Computed values

Ca3Cu8Ga3 in P-1, neutral Cu vacancy (next to 3 Ca, 3 Cu and 4 Ga), 28-atom cell by HSE12 → N(E) within ~0.4 eV of E_F 0.323 states/eV per atom
HfCrRuAl in F-43m, neutral Ru vacancy, 32-atom cell by PBEsol+DMFT → long-time d-shell moment in the paramagnet (maximum over sites) 3.383 Bohr magnetons, max. instantaneous d moment 3.630 Bohr magnetons
hexagonal TiNi₂ in P6₃/mmc, No. 194 by MEAM (force field) → C44 58.15 GPa, ν (Hill average) 0.307, polycrystalline longitudinal elastic wave velocity v_l 5.925 km/s, transverse elastic wave velocity in the polycrystal 3.125 km/s, Debye temperature derived from elastic moduli 445.1 K
(100) tetragonal Th₂Pd₂In surface in P4/mbm, No. 127, 7.8 Å slab by r2SCAN → work function 3.21 eV